Calculated properties

According to TPSS, the lead calcium titanium oxide PbCaTi2O6 (I-42m, #121) has a volume of 11.8 Å³/atom.
According to PET-MAD-S 1.6 (machine-learned potential), ordered Ta0.5Nb0.5N (Pmm2, #25) (Pmm2 ordering, 17% unlike pairs) has a volume of 10.8 Å³/atom.